Calculated properties

## WPt2Cu in P4/mmm, neutral O interstitial, 32-atom cell, from the pure elements
DFT (r2SCAN) results
formation energy: 1.30 eV

## InGa2Al3As6 in Pmm2, no. 25, neutral point defect In(As) (next to 4 Al), relative to the pure elements, supercell of 24 atoms
WC results
remark: doubtful: it includes the strain energy of another functional's geometry
formation energy: 3.34 eV

## Fe6CoGe in R-3m, no. 166, neutral point defect Ge(Co), relative to the pure elements, supercell of 32 atoms
DFT-PBEsol results
formation energy: -0.52 eV

## Y2ZrInO in P4/mmm, no. 123, neutral point defect v(Y), relative to the pure elements, supercell of 30 atoms
PET-OMat-S (machine-learned potential) results
formation energy: 1.37 eV

## perovskite potassium vanadium trifluoride, neutral point defect Va(V), relative to the pure elements, supercell of 40 atoms
r2SCAN+rVV10 results
remark: not the ground state; doubtful: the run may have ended in a false, metastable or unconverged electronic or spin state
formation energy: 0.91 eV

## Nb3AlC in Cmcm, no. 63, neutral point defect Al(Nb) (15-fold site), relative to the pure elements, supercell of 30 atoms
AM05 results
remark: doubtful: it includes the strain energy of another functional's geometry
formation energy: 1.42 eV

## Y2Pd4CuGa3 in P-4m2, no. 115, neutral point defect Ga(Cu), relative to the pure elements, supercell of 40 atoms
DFT (r2SCAN) results
formation energy: -0.74 eV

## La4Ni3Sb8 in P-4m2, no. 115, neutral point defect v(Ni) (site 2 of 3), relative to the pure elements, supercell of 30 atoms
hybrid DFT (HSE06) results
remark: doubtful: it includes the strain energy of another functional's geometry
formation energy: 0.45 eV

## W2Mo2STe7 in P3m1, no. 156, neutral point defect v(Te) (site 6 of 7), relative to the pure elements, supercell of 36 atoms
DFT (r2SCAN) results
remark: doubtful: it includes the strain energy of another functional's geometry
formation energy: 1.72 eV

## La5GeSe4 in I4/m, neutral Ge-on-Se antisite, 30-atom cell, from the pure elements
DFT (r2SCAN) results
formation energy: 2.19 eV

## La8SbP3Te4 in R-3m, no. 166, neutral point defect v(P), relative to the pure elements, supercell of 32 atoms
DFT-PBEsol results
formation energy: 4.12 eV

## TiTa3Nb2C3 in P3m1, neutral Ta-on-Nb antisite (site 1 of 2), 36-atom cell, from the pure elements
r2SCAN+D3(BJ)-ATM results
formation energy: -0.18 eV

## Zr2PdSi2 in Immm, neutral Si vacancy, 35-atom cell, from the pure elements
PET-MAD-S 1.6 (machine-learned potential) results
formation energy: 2.88 eV

## Mg2CrMn3S8 in R-3m, no. 166, neutral point defect Cr(Mg), relative to the pure elements, supercell of 28 atoms
PET-OMat-S (machine-learned potential) results
formation energy: 1.60 eV

## Au5In in P2/m, no. 10, neutral point defect v(Au) (site 2 of 3), Au-rich limit, 36-atom supercell
DFT (LDA) results
remark: doubtful: it includes the strain energy of another functional's geometry
formation energy: 1.14 eV

## Zr3RuZn2 in P-3m1, no. 164, neutral point defect Zn(Ru), relative to the pure elements, supercell of 36 atoms
BLYP results
remark: doubtful: it includes the strain energy of another functional's geometry
formation energy: 0.54 eV

## ZrCl2I2 in P2/c, neutral Cu interstitial, 30-atom cell, from the pure elements
DFT (LDA) results
remark: doubtful: it includes the strain energy of another functional's geometry
formation energy: 1.22 eV

## Pd13Sn2 in P-1, no. 2, neutral point defect v(Sn), Pd-rich limit, 30-atom supercell
r2SCAN+D3(BJ)-ATM results
remark: doubtful: it includes the strain energy of another functional's geometry
formation energy: 1.63 eV

## HgZn4S2Te3 in R3m, no. 160, neutral point defect v(S) (site 2 of 2), relative to the pure elements, supercell of 40 atoms
hybrid DFT (HSE06) results
remark: doubtful: it includes the strain energy of another functional's geometry
formation energy: 3.72 eV

## HfRu3C in Pm-3m, neutral C vacancy, 40-atom cell, from the pure elements
hybrid DFT (HSE06) results
remark: doubtful: it includes the strain energy of another functional's geometry
formation energy: 0.90 eV

## SrMg7Al5 in Cm, no. 8, neutral point defect Al(Mg) (next to 4 Al, 9 Mg and 1 Sr), relative to the pure elements, supercell of 26 atoms
MACE-MPA-0 (machine-learned potential) results
formation energy: 0.15 eV

## MgLa2Rh3Ge4 in P-4m2, no. 115, neutral point defect Rh(Ge) (site 1 of 3), relative to the pure elements, supercell of 30 atoms
optB88-vdW results
remark: doubtful: it includes the strain energy of another functional's geometry
formation energy: 0.96 eV

## Rb3PtO4 in I4/mmm, neutral O vacancy, 32-atom cell, from the pure elements
MACE-MPA-0 (machine-learned potential) results
formation energy: 1.32 eV

## NiAgCu4Al2 in R3m, neutral Al-on-Ni antisite, 32-atom cell, from the pure elements
hybrid DFT (HSE06) results
remark: doubtful: it includes the strain energy of another functional's geometry
formation energy: 0.43 eV